Computed values

| formula | system | theory | shortest bond length of Er at its most favorable position at the domain wall [angstrom] | Er Bader charge at the energetically favoured wall site [e] | shortest Er bond length in the preferred domain [angstrom] | Bader atomic charge of Er in the domain where it is most stable [e] |
|---|---|---|---|---|---|---|
| erbium substituted on the hafnium site at the 180° domain wall on (010) in ferroelectric Pca2_1 Hf0.5Zr0.5O2 | opposite sign of tetragonal distortion in the two domains, no polar-layer offset, local Pbca structure, cations layered along [001], defect of charge -1 at fractional coordinates (0, 0, 0) of the paraelectric parent, wall area 53 Å² per defect | r2SCAN+rVV10 | 2.16 | 2.21 | 2.15 | 2.21 |